DFT results

| Formula | Symmetry | Case | Theory | Result |
|---|---|---|---|---|
| Mn1 Sb2 Ti5 | I4/mcm | - | r2SCAN meta-GGA | bulk modulus B0 112 GPa |
| Cl5 Yb1 Zn1 | C2/m | - | r2SCAN meta-GGA | net magnetization 0.00 Bohr magnetons per atom |
| Ge2 Hf2 Sc1 Ti1 | P-4m2 | - | r2SCAN meta-GGA | max. atomic moment 1.06 μB; μ0M 0.00 T; Fermi-level spin polarization magnitude 0.00 %; FM stabilisation energy against the most favourable competing order -44 meV per magnetic atom |
| ordered CuTe0.2S0.8 | R-3m | - | r2SCAN+rVV10 | density ρ 5.32 g/cm³; decomposition energy (negative if stable) 17 meV per atom; electronic density of states at the Fermi level N(EF) 0.54 per eV per atom |
| B3 Ba2 Ca2 Cl1 O9 Sr1 | C2 | non-spin-polarized | r2SCAN meta-GGA | heat of formation -3.07 eV atom⁻¹ |
| B12 H9 Mg1(10-10) surface | P-3m1 | - | r2SCAN meta-GGA | γ_surf 0.72 J/m2 |
| Co1 Se2 Zn1 | P-4m2 | - | r2SCAN+rVV10 | max. atomic moment 2.27 μB; μ0M 0.00 T; FM stabilisation energy against the most favourable competing order -158 meV per magnetic atom |
| Pb1 Pd9 | Cmmm | compare: mixture | DFT-LDA | volume V calculated within the local density approximation (LDA) 14.85 Å^3/atom; E_f (LDA) -0.105 eV atom⁻¹; maximum local magnetic moment (LDA) 0.00 μB |
| FeNi4GaTe2 | R3m | - | r2SCAN meta-GGA | modulus of elasticity in shear 16 GPa; Young modulus 44 GPa |
| Ba1 O3 Tc1 | P63mc | - | r2SCAN meta-GGA | max. atomic moment 1.45 μB; μ0M 0.00 T |
| Co4 Pd1 Zn5 | P21 | - | r2SCAN meta-GGA | bulk modulus B0 147 GPa |
| Be1 Cd4 O5 | P-421m | - | r2SCAN meta-GGA | density ρ 7.50 g/cm³; decomposition energy (negative if stable) 36 meV per atom; cohesive energy per atom 3.79 eV atom⁻¹; electronic density of states at the Fermi level N(EF) 0.02 per eV per atom |
| SrRu2Te5 | Pmn21 | - | r2SCAN meta-GGA | net magnetization 0.00 Bohr magnetons per atom |
| ScRhP | P4/nmm | - | r2SCAN meta-GGA | modulus of elasticity in shear 52 GPa; Young modulus 141 GPa |
| As3 Co1 Mo2 | Pnma | - | a learned potential, on a structure that the potential relaxed and DFT didn't | V_MLIP (MLIP-relaxed geometry, not DFT-relaxed) 15.22 Å^3/atom; energy of formation ΔEf from a machine-learned interatomic potential at the geometry optimized with that potential rather than DFT -0.287 eV atom⁻¹; MLP-predicted formation energy with respect to competing phases for a structure relaxed by the MLP only, without DFT 44 meV per atom |
| O6 Y3 Zr1 | R-3 | - | HSE06 with spin-orbit coupling | computed band gap 0.45 eV |
| Co3 Cu6 Ni1 | R3m | - | r2SCAN meta-GGA | heat of formation 0.03 eV atom⁻¹ |
| CoGa2VTe6 | P3m1 | - | r2SCAN+rVV10 | density ρ 6.22 g/cm³; decomposition energy (negative if stable) 78 meV per atom; cohesive energy per atom 3.41 eV atom⁻¹; electronic density of states at the Fermi level N(EF) 0.24 per eV per atom |
| Ga1 Pd6 V1(112) surface | P4/mmm | - | r2SCAN meta-GGA | γ_surf 1.56 J/m2 |
| Bi5 Ta3 | P4/mmm | - | r2SCAN+rVV10 | net magnetization 0.00 Bohr magnetons per atom |
| Mn5 O12 Si1 | Cmmm | - | r2SCAN+U | net magnetization 0.00 Bohr magnetons per atom |
| C3 Ge3 Sb2 | P3 | - | r2SCAN+rVV10 | density ρ 5.10 g/cm³; decomposition energy (negative if stable) 35 meV per atom; cohesive energy per atom 5.08 eV atom⁻¹; electronic density of states at the Fermi level N(EF) 0.06 per eV per atom |
| Rh2 Sb3 Y3 | R-3m | - | r2SCAN, harmonic | lowest Γ-point optical phonon frequency (r2SCAN, negative if imaginary) 66 cm-1; r2SCAN maximum zone-center phonon frequency without the nonanalytic correction 197 cm-1; min. cell-doubling phonon freq. (r2SCAN, imaginary as negative) -14 cm-1; phonon ω_min (r2SCAN, negative if imaginary, else 0) -14 cm-1; highest phonon frequency calculated with r2SCAN 207 cm-1 |
| Mn2 O4 Zr1 | P4122 | - | r2SCAN+U | max. atomic moment 4.20 μB; μ0M 0.00 T; FM stabilisation energy against the most favourable competing order -43 meV per magnetic atom |
| Ba2 F24 P1 V3 | R3 | non-spin-polarized | HSE06 hybrid DFT | computed direct gap Eg^dir 5.05 eV; density ρ 1.78 g/cm³ |
| Mn1 Na1 O4 V1(100) surface | Pnma | - | r2SCAN+U+rVV10 | γ_surf 0.93 J/m2 |
| Ba4 H7 | P63/mmc | - | r2SCAN meta-GGA | density ρ 4.47 g/cm³; decomposition energy (negative if stable) 43 meV per atom; cohesive energy per atom 2.79 eV atom⁻¹; electronic density of states at the Fermi level N(EF) 0.04 per eV per atom |
| Pt2 Se4 Zr1 | P21/m | - | a learned potential, on a structure that the potential relaxed and DFT didn't | V_MLIP (MLIP-relaxed geometry, not DFT-relaxed) 21.19 Å^3/atom; energy of formation ΔEf from a machine-learned interatomic potential at the geometry optimized with that potential rather than DFT -0.811 eV atom⁻¹; MLP-predicted formation energy with respect to competing phases for a structure relaxed by the MLP only, without DFT 55 meV per atom |
| Cr2 Mg1 Te5 Zr1 | C2/m | - | r2SCAN+rVV10 | density ρ 5.96 g/cm³; decomposition energy (negative if stable) 74 meV per atom; cohesive energy per atom 3.77 eV atom⁻¹; electronic density of states at the Fermi level N(EF) 0.32 per eV per atom |
| O5 Ru2 V1 | P2/c | - | r2SCAN+U | max. atomic moment 1.24 μB; μ0M 0.00 T; Fermi-level spin polarization magnitude 100 % |
| Os1 Rh1 S5 Y1 | C2/m | - | r2SCAN+rVV10 | density ρ 6.52 g/cm³; decomposition energy (negative if stable) 150 meV per atom; cohesive energy per atom 5.28 eV atom⁻¹ |
| Ge1 S5 Sc2 | Cmmm | - | r2SCAN+rVV10 | computed band gap 1.51 eV |